Calculated properties

Q: What does r2SCAN give for La₃CoIn₃Sn₂ (space group P-62m)?
A: The magnitude of C_Q(Co) is 71.8 MHz, the position of the highest-frequency peak in the cobalt NQR spectrum is 15.4 MHz, the electric field gradient (EFG) V_zz at indium nuclei is -11.4 ×10²¹ V/m², the In quadrupolar asymmetry parameter η_Q is 0.27, the magnitude of C_Q(In) is 213 MHz and the position of the highest-frequency peak in the indium NQR spectrum is 35.4 MHz.

Task: estimate the r²SCAN+rVV10 result for C₁₅H₁₀Br₂ClHgN₃O (space group P-1).
Answer: magnitude of C_Q(Cl) 68.3 MHz and position of the highest-frequency peak in the chlorine NQR spectrum 34.2 MHz

Q: What does r²SCAN+U give for Ba₂CuSn₂F₁₄ (space group C2/c)?
A: The magnitude of C_Q(Cu) is 80.2 MHz, the position of the highest-frequency peak in the copper NQR spectrum is 45.9 MHz, the electric field gradient (EFG) V_zz at tin nuclei is 7.17 ×10²¹ V/m² and the Sn quadrupolar asymmetry parameter η_Q is 0.57.

Q: What does r²SCAN+rVV10 give for TlPaS₃ (space group R-3)?
A: The magnitude of C_Q(S) is 2.43 MHz and the position of the highest-frequency peak in the sulfur NQR spectrum is 1.40 MHz.

Task: estimate the r2SCAN result for CaNb₂Rh₃ (space group P4/mmm).
Answer: magnitude of C_Q(Nb) 15.5 MHz and position of the highest-frequency peak in the niobium NQR spectrum 2.59 MHz

Q: What does r²SCAN+U give for BaTb₂Mn₂O₇ (space group C2/m)?
A: The magnitude of C_Q(Mn) is 5.86 MHz and the position of the highest-frequency peak in the manganese NQR spectrum is 1.60 MHz.

Task: estimate the r2SCAN result for YRh₃Cu₂ (space group P6/mmm).
Answer: magnitude of C_Q(Cu) 18.3 MHz and position of the highest-frequency peak in the copper NQR spectrum 9.17 MHz

Task: estimate the r2SCAN result for CuGe (space group P63/mmc).
Answer: magnitude of C_Q(Ge) 21.1 MHz and position of the highest-frequency peak in the germanium NQR spectrum 3.51 MHz